Calculated properties

| Compound | Symmetry | System | Method | Intrinsic resistivity at 300 K [micro-ohm cm] | experimental value |
|---|---|---|---|---|---|
| ScTiSi | P4/nmm, no. 129 | - | r2SCAN | 43.7 | - |
| ZrNbTi2Si4 | Pm, no. 6 | - | PBEsol | 33.0 | - |
| V6NbMo | Amm2 | - | PBEsol | 32.5 | - |
| PdNiSn4 | P4/mmm, no. 123 | fixed PdAuSn4 cell | PBEsol | 18.5 | - |
| Ti3AlN2 MAX phase | - | fixed Ti3GaN2 cell | r2SCAN | 54.5 | - |
| ScHfCu4 | P4/mmm, no. 123 | - | PBEsol | 27.0 | - |
| Ru2AuAl3 | P4/mmm, no. 123 | fixed Ru2CuAl3 cell | PBEsol | 5.4 | - |
| Sc3AsS2 | P-3m1 | - | PBEsol | 26.4 | - |
| NbN (niobium(III) nitride) | Cm, no. 8 | - | PBEsol | 68.4 | NbN (phase not stated): resistivity 78 μΩ cm |
| CuPdP | F-43m, no. 216 | - | PBEsol | 16.2 | - |
| Sc3Ir2Sn3 | P-62m, no. 189 | - | PBEsol | 20.6 | - |
| Au3Ag | I4/mmm, no. 139 | - | r2SCAN | 3.4 | - |
| WNb2Al9 | Fmmm, no. 69 | - | PBEsol | 69.6 | - |
| TaNb2WP4 | Pmm2 | - | PBEsol | 38.5 | - |
| VNb5N6 | P-62m | - | r2SCAN | 23.5 | - |
| CdAuSn | F-43m, no. 216 | fixed AgAuSn cell | PBEsol | 7.3 | - |
| Cu2Si | Immm, no. 71 | - | PBEsol | 8.8 | - |
| CaCu2GaSi | I4mm, no. 107 | fixed CaRh2GaSi cell | r2SCAN | 15.0 | - |
| Rh2PdAl | I4/mmm, no. 139 | fixed Rh2PdSn cell | PBEsol | 73.3 | - |
| NbMoAl10 | P312 | - | PBEsol | 27.5 | - |
| NbZr3C4 | Pmmm | on the lattice of NbTi3C4 | r2SCAN | 10.4 | - |
| Ru2Pt | I4/mmm, no. 139 | - | r2SCAN | 8.1 | - |
| BaSr3Al8 | P3m1 | - | r2SCAN | 33.2 | - |
| ZrTi2Ru | P4mm, no. 99 | - | r2SCAN | 71.3 | - |